orthorhombic MgSiN$_2$, at 300 kelvin
functional: DFT-r2SCAN
κ$_{lat}$ (a axis): 54 W m-1 K-1
lattice thermal conductivity along the b axis: 61 W m-1 K-1
LTC along the c-axis: 60 W m-1 K-1
measured: thermal conductivity 23 W/(m K) (ceramic, 300 K), thermal conductivity 21.9 W/(m K) (ceramic)

NaLi2AsO4 (Pmn21), at 300 K
functional: DFT-r2SCAN
κ$_{lat}$ (a axis): 8.0 W m-1 K-1
lattice thermal conductivity along the b axis: 4.3 W m-1 K-1
LTC along the c-axis: 5.2 W m-1 K-1

YBS$_3$ (P2$_1$/c, monoclinic), at 300 kelvin
functional: DFT-r2SCAN
lattice thermal conductivity (k$_L$): 2.3 W m-1 K-1
lattice contribution to thermal conductivity in the isotopically pure limit: 2.4 W m-1 K-1
phonon thermal conductivity for a grain size of 100 nm: 1.7 W m-1 K-1
lattice component of thermal diffusivity: 1.3 mm²/s
volumetric heat capacity at constant volume: 1.74 MJ/(m³ K)
heat-capacity-weighted anharmonic phonon linewidth as a percentage of frequency: 1.9

K$_2$Y$_4$Cu$_4$Se$_9$ (C2/m, monoclinic), at 300 kelvin
functional: DFT-r2SCAN
lattice thermal conductivity (k$_L$): 1.4 W m-1 K-1
lattice contribution to thermal conductivity in the isotopically pure limit: 1.4 W m-1 K-1
phonon thermal conductivity for a grain size of 100 nm: 1.1 W m-1 K-1
lattice component of thermal diffusivity: 0.82 mm²/s
volumetric heat capacity at constant volume: 1.67 MJ/(m³ K)
heat-capacity-weighted anharmonic phonon linewidth as a percentage of frequency: 4.1

ZnB₂O₄ (zinc metaborate) (C2/c, no. 15), at 600 K
functional: DFT-r2SCAN
κ$_{lat}$ (a axis): 3.5 W m-1 K-1
lattice thermal conductivity along the b axis: 4.9 W m-1 K-1
LTC along the c-axis: 8.3 W m-1 K-1

CuGa3P2Se2 (P-4m2), at 300 K
functional: DFT-r2SCAN
κ$_{lat}$ (a axis): 13 W m-1 K-1
lattice thermal conductivity along the b axis: 13 W m-1 K-1
LTC along the c-axis: 6.8 W m-1 K-1

Li$_2$MoO$_3$(TeO$_3$) (P2$_1$/c, monoclinic), at 300 kelvin
functional: DFT-r2SCAN
lattice thermal conductivity (k$_L$): 2.2 W m-1 K-1
lattice contribution to thermal conductivity in the isotopically pure limit: 2.2 W m-1 K-1
phonon thermal conductivity for a grain size of 100 nm: 1.8 W m-1 K-1
lattice component of thermal diffusivity: 0.87 mm²/s
volumetric heat capacity at constant volume: 2.54 MJ/(m³ K)
heat-capacity-weighted anharmonic phonon linewidth as a percentage of frequency: 4.3

Ca$_5$Ir$_3$O$_{12}$ (P$\bar{6}$2m, hexagonal), at 600 kelvin
functional: DFT-r2SCAN
remark: metallic, and in good metals electrons carry most of the heat; the lattice part leaves out scattering by electrons, so may be too high
κ$_{lat}$ (a axis): 2.5 W m-1 K-1
lattice thermal conductivity along the b axis: 2.5 W m-1 K-1
LTC along the c-axis: 11 W m-1 K-1

L12 Mn3Ge (Pm-3m), at 300 K
functional: DFT-r2SCAN
remark: metallic, and in good metals electrons carry most of the heat; the lattice part leaves out scattering by electrons, so may be too high
lattice thermal conductivity (k$_L$): 17 W m-1 K-1
lattice contribution to thermal conductivity in the isotopically pure limit: 18 W m-1 K-1
phonon thermal conductivity for a grain size of 100 nm: 14 W m-1 K-1
lattice component of thermal diffusivity: 6.2 mm²/s
volumetric heat capacity at constant volume: 2.80 MJ/(m³ K)
heat-capacity-weighted anharmonic phonon linewidth as a percentage of frequency: 0.75

Ti$_2$TeSe$_6$ (C2/m, monoclinic), at 300 kelvin
functional: r2SCAN+rVV10
lattice thermal conductivity (k$_L$): 3.4 W m-1 K-1
lattice contribution to thermal conductivity in the isotopically pure limit: 3.4 W m-1 K-1
phonon thermal conductivity for a grain size of 100 nm: 2.1 W m-1 K-1
lattice component of thermal diffusivity: 2.1 mm²/s
volumetric heat capacity at constant volume: 1.60 MJ/(m³ K)
heat-capacity-weighted anharmonic phonon linewidth as a percentage of frequency: 6.3

TmOI (P4/nmm), at 600 K
functional: r2SCAN+rVV10
κ$_{lat}$ (a axis): 4.1 W m-1 K-1
lattice thermal conductivity along the b axis: 4.1 W m-1 K-1
LTC along the c-axis: 0.36 W m-1 K-1

Sr$_3$TaAs$_3$O (Pnma, orthorhombic), at 600 kelvin
functional: r2SCAN+rVV10
lattice thermal conductivity (k$_L$): 1.8 W m-1 K-1
lattice contribution to thermal conductivity in the isotopically pure limit: 1.8 W m-1 K-1
phonon thermal conductivity for a grain size of 100 nm: 1.3 W m-1 K-1
lattice component of thermal diffusivity: 1.2 mm²/s
volumetric heat capacity at constant volume: 1.47 MJ/(m³ K)
heat-capacity-weighted anharmonic phonon linewidth as a percentage of frequency: 2.9

Tb$_2$SiO$_4$Se (Pbcm, orthorhombic), at 600 kelvin
functional: DFT-r2SCAN
lattice thermal conductivity (k$_L$): 1.6 W m-1 K-1
lattice contribution to thermal conductivity in the isotopically pure limit: 1.6 W m-1 K-1
phonon thermal conductivity for a grain size of 100 nm: 1.4 W m-1 K-1
lattice component of thermal diffusivity: 0.60 mm²/s
volumetric heat capacity at constant volume: 2.67 MJ/(m³ K)
heat-capacity-weighted anharmonic phonon linewidth as a percentage of frequency: 3.5

D022 NbAl$_3$ (I4/mmm, tetragonal), at 600 kelvin
functional: DFT-r2SCAN
remark: metallic, and in good metals electrons carry most of the heat; the lattice part leaves out scattering by electrons, so may be too high
lattice thermal conductivity (k$_L$): 15 W m-1 K-1
lattice contribution to thermal conductivity in the isotopically pure limit: 15 W m-1 K-1
phonon thermal conductivity for a grain size of 100 nm: 12 W m-1 K-1
lattice component of thermal diffusivity: 6.0 mm²/s
volumetric heat capacity at constant volume: 2.53 MJ/(m³ K)
heat-capacity-weighted anharmonic phonon linewidth as a percentage of frequency: 1.1

CsLuSe2 (R-3m), at 600 K
functional: r2SCAN+rVV10
κ$_{lat}$ (a axis): 1.5 W m-1 K-1
lattice thermal conductivity along the b axis: 1.5 W m-1 K-1
LTC along the c-axis: 1.1 W m-1 K-1

wolframite-type NiMoO$_4$ (P2/c, monoclinic), at 300 kelvin
functional: r2SCAN+U
κ$_{lat}$ (a axis): 7.7 W m-1 K-1
lattice thermal conductivity along the b axis: 6.1 W m-1 K-1
LTC along the c-axis: 12 W m-1 K-1

In$_2$HfO$_5$ (Pnma, orthorhombic), at 300 kelvin
functional: DFT-r2SCAN
κ$_{lat}$ (a axis): 2.9 W m-1 K-1
lattice thermal conductivity along the b axis: 2.8 W m-1 K-1
LTC along the c-axis: 2.1 W m-1 K-1

MnInCr$_2$O$_6$ (P1, triclinic), at 300 kelvin
functional: r2SCAN+U
κ$_{lat}$ (a axis): 11 W m-1 K-1
lattice thermal conductivity along the b axis: 10 W m-1 K-1
LTC along the c-axis: 12 W m-1 K-1

A15 Mo$_3$Ge (Pm$\bar{3}$n, cubic), at 600 kelvin
functional: DFT-r2SCAN
remark: metallic, and in good metals electrons carry most of the heat; by r2SCAN, their part is 48 W/(m K) at 300 K; the lattice part leaves out scattering by electrons, so may be too high
lattice thermal conductivity (k$_L$): 15 W m-1 K-1
lattice contribution to thermal conductivity in the isotopically pure limit: 17 W m-1 K-1
phonon thermal conductivity for a grain size of 100 nm: 11 W m-1 K-1
lattice component of thermal diffusivity: 5.4 mm²/s
volumetric heat capacity at constant volume: 2.70 MJ/(m³ K)
heat-capacity-weighted anharmonic phonon linewidth as a percentage of frequency: 0.50

Sr$_5$Ga$_2$N$_4$ (Cmce, orthorhombic), at 600 kelvin
functional: DFT-r2SCAN
lattice thermal conductivity (k$_L$): 1.3 W m-1 K-1
lattice contribution to thermal conductivity in the isotopically pure limit: 1.3 W m-1 K-1
phonon thermal conductivity for a grain size of 100 nm: 1.1 W m-1 K-1
lattice component of thermal diffusivity: 0.69 mm²/s
volumetric heat capacity at constant volume: 1.91 MJ/(m³ K)
heat-capacity-weighted anharmonic phonon linewidth as a percentage of frequency: 5.2

Y$_2$VO$_4$(AsO$_4$) (I$\bar{4}$m2, tetragonal), at 300 kelvin
functional: DFT-r2SCAN
lattice thermal conductivity (k$_L$): 9.6 W m-1 K-1
lattice contribution to thermal conductivity in the isotopically pure limit: 9.6 W m-1 K-1
phonon thermal conductivity for a grain size of 100 nm: 6.5 W m-1 K-1
lattice component of thermal diffusivity: 4.1 mm²/s
volumetric heat capacity at constant volume: 2.31 MJ/(m³ K)
heat-capacity-weighted anharmonic phonon linewidth as a percentage of frequency: 1.6

LiUO$_2$(BO$_3$) (P2$_1$/c, monoclinic), at 600 kelvin
functional: DFT-r2SCAN
κ$_{lat}$ (a axis): 1.1 W m-1 K-1
lattice thermal conductivity along the b axis: 1.6 W m-1 K-1
LTC along the c-axis: 2.3 W m-1 K-1

CaCN2 (R-3m), at 300 K
functional: DFT-r2SCAN
κ$_{lat}$ (a axis): 16 W m-1 K-1
lattice thermal conductivity along the b axis: 16 W m-1 K-1
LTC along the c-axis: 16 W m-1 K-1

chalcopyrite CdSnP$_2$, at 300 kelvin
functional: r2SCAN+rVV10
κ$_{lat}$ (a axis): 17 W m-1 K-1
lattice thermal conductivity along the b axis: 17 W m-1 K-1
LTC along the c-axis: 17 W m-1 K-1
measured: thermal conductivity 14 W/(m K) (chalcopyrite, 300 K)

YMnAlO$_5$ (Pbam, orthorhombic), at 600 kelvin
functional: r2SCAN+U
κ$_{lat}$ (a axis): 5.6 W m-1 K-1
lattice thermal conductivity along the b axis: 7.9 W m-1 K-1
LTC along the c-axis: 7.8 W m-1 K-1

MoO(PO$_4$) (Cc, monoclinic), at 600 kelvin
functional: r2SCAN+U
κ$_{lat}$ (a axis): 3.4 W m-1 K-1
lattice thermal conductivity along the b axis: 1.7 W m-1 K-1
LTC along the c-axis: 2.9 W m-1 K-1

BaCaTi$_2$O$_6$ (Amm2, orthorhombic), at 300 kelvin
functional: DFT-r2SCAN
κ$_{lat}$ (a axis): 6.4 W m-1 K-1
lattice thermal conductivity along the b axis: 5.0 W m-1 K-1
LTC along the c-axis: 4.2 W m-1 K-1

half-Heusler TbNiSb (F$\bar{4}$3m, cubic), at 600 kelvin
functional: DFT-r2SCAN
lattice thermal conductivity (k$_L$): 4.0 W m-1 K-1
lattice contribution to thermal conductivity in the isotopically pure limit: 4.1 W m-1 K-1
phonon thermal conductivity for a grain size of 100 nm: 3.3 W m-1 K-1
lattice component of thermal diffusivity: 2.1 mm²/s
volumetric heat capacity at constant volume: 1.94 MJ/(m³ K)
heat-capacity-weighted anharmonic phonon linewidth as a percentage of frequency: 2.5

Zn$_2$Ge$_3$O$_8$ (P4$_3$32, cubic), at 600 kelvin
functional: DFT-r2SCAN
lattice thermal conductivity (k$_L$): 5.2 W m-1 K-1
lattice contribution to thermal conductivity in the isotopically pure limit: 5.2 W m-1 K-1
phonon thermal conductivity for a grain size of 100 nm: 3.1 W m-1 K-1
lattice component of thermal diffusivity: 1.5 mm²/s
volumetric heat capacity at constant volume: 3.53 MJ/(m³ K)
heat-capacity-weighted anharmonic phonon linewidth as a percentage of frequency: 3.3

Cd$_3$BeO$_4$ (Pmn2$_1$, orthorhombic), at 600 kelvin
functional: DFT-r2SCAN
κ$_{lat}$ (a axis): 2.4 W m-1 K-1
lattice thermal conductivity along the b axis: 1.9 W m-1 K-1
LTC along the c-axis: 2.8 W m-1 K-1

RaAl$_4$S$_7$ (Pmn2$_1$, orthorhombic), at 300 kelvin
functional: DFT-r2SCAN
lattice thermal conductivity (k$_L$): 1.5 W m-1 K-1
lattice contribution to thermal conductivity in the isotopically pure limit: 1.5 W m-1 K-1
phonon thermal conductivity for a grain size of 100 nm: 1.2 W m-1 K-1
lattice component of thermal diffusivity: 0.96 mm²/s
volumetric heat capacity at constant volume: 1.51 MJ/(m³ K)
heat-capacity-weighted anharmonic phonon linewidth as a percentage of frequency: 1.8

monoclinic InNbO$_4$, at 300 kelvin
functional: DFT-r2SCAN
κ$_{lat}$ (a axis): 10 W m-1 K-1
lattice thermal conductivity along the b axis: 6.8 W m-1 K-1
LTC along the c-axis: 12 W m-1 K-1